Computed values

Formula & Symmetry & Case & Theory & Remark & Result \\
\hline
gas-phase dissociative electron attachment e⁻ + HNEt2 → NEt2 + H⁻ & - & parent molecule: diethylamine & ωB97M-V//ωB97X-D3(BJ) & not checked against measurements & 0 K thermochemical limit for the reaction 3.16 eV \\
transformation of HF plus GeH(OH)$_2$(GeH$_3$) into GeH$_4$ plus GeHF(OH)$_2$ under aqueous conditions & - & undissociated molecules at 1 mol/L in pure water, no explicit solvent & ωB97M-V/C-PCM//B3LYP-D4 & checked against only a few measurements & free-energy change ΔG from reactants to products at 25 °C -51.4 kJ/mol \\
a free-standing (010) film of 8 cation layers cut from polar orthorhombic (Pca21) Hf0.5Zr0.5O2 & - & polar axis c, Hf and Zr in alternate planes, bare & HSE06 on r2SCAN+rVV10 geometries & not checked against measurements; the k-mesh can miss a band edge & E$_{vac}$ − E$_{VBM}$ averaged over both surfaces 8.11 eV; EA (average of both surfaces) 2.86 eV; theoretical band gap E$_g$ (counting any surface states) 5.2 eV \\
cubic RuAl & #221 & Ru-site Ti, rich limits set by the pure elements or spontaneous vacancies, ignoring other compounds & RPBE on r2SCAN geometries & not checked against measurements & dissolution energy of Ti from bulk Ti (Ru-rich) 0.07 eV; dissolution energy of Ti from bulk Ti (Al-rich) -1.20 eV \\
gaseous GaMe(tBu)⁻ & - & singlet, anion of: (tert-butyl)(methyl)gallium & ωB97X-D3(BJ) & - & Hirshfeld partial charge on gallium -0.16 e; Hirshfeld charge of the methyl ligand -0.38 e; net Hirshfeld charge on the tert-butyl fragment -0.46 e \\
F substitutional at the Te site of freestanding single-layer 2H-MoTe$_2$ & - & - & r2SCAN+rVV10 + spin-orbit coupling & such values missed their lab check & trap level E$_t$ − E$_v$ (+/0) 0.43 eV; donor ionization energy (+/0) 0.61 eV; vacuum-referenced (+1/0) charge transition level -4.52 eV; acceptor ionization energy (0/-) 1.19 eV; trap depth E$_c$ − E$_t$ (0/-) -0.15 eV; vacuum-referenced (0/-1) charge transition level -3.75 eV \\
amorphous phase of In-Ga-Zn-O with 4:2:3 cation stoichiometry & - & O atom (bonded to 1 In, 2 Ga and 1 Zn; 2.89 Å from the defect) at an O vacancy (charge 0; the missing O was bonded to 1 In, 1 Ga and 1 Zn; nearest metals Ga at 1.5 Å, Zn at 1.6 Å, In at 2.1 Å, In at 3.2 Å and In at 3.4 Å) & r2SCAN & such values missed their lab check; a learned potential made the glass & oxygen-17 quadrupolar coupling C_Q -2.00 MHz; quadrupolar asymmetry 0.80 \\
tetragonal Ru$_2$Al$_3$ & #139 & Ru on the Al site, site of multiplicity 4 and symmetry 4mm & r2SCAN & - & defect relaxation volume (125-site supercell) 1.1 Å³; Bader charge of the Ru antisite atom -1.27 e; Ru antisite magnetic moment 1.05 μ_B \\
gaseous P2H4⁺ & - & doublet, cation of: diphosphane & ωB97X-D3(BJ) & - & P–H bond length 1.407 Å; interatomic distance d(P-P) 2.121 Å \\
the aqueous cleavage of the B-O bond of B(OH)2-OSi(OH)3 (a cluster model of borosilicate glass) by HF2⁻ & - & 3 further explicit waters, etchant at 1 mol/L, associative path & B3LYP-D4/C-PCM & this method missed its lab check; a lower path may exist & Gibbs free energy increase at 25 °C between the two points that define the ωB97M-V barrier 36.3 kJ/mol \\
α-quartz SiO$_2$ & #154 & complex formed by Si-site Al and Si-site Al, charge -1, spin 1/2, about C1 symmetry, nucleus: Si with 4 O at 1.58 to 1.63 Å, 3.59 Å from the atom with the most spin & HSE06 & - & Voronoi spin population of the atom 0.000 electrons \\
rutile-type TiO$_2$ with 1 substitutional Mg on the Ti sublattice and 1 vacancy on the O sublattice per 8-formula-unit cell & - & lowest arrangement found, (110) film at -2% biaxial strain, space group Cm, the ideal rutile cell's axes a ≤ b & PBEsol & not checked against measurements; for one orientation of the dopants & unit-cell dimension a 4.600 Å; cell parameter along the b axis 4.600 Å; unit cell parameter c 2.914 Å; volume per f.u. 30.77 Å³; maximum deviation of the cell angles from 90° 3.6 deg \\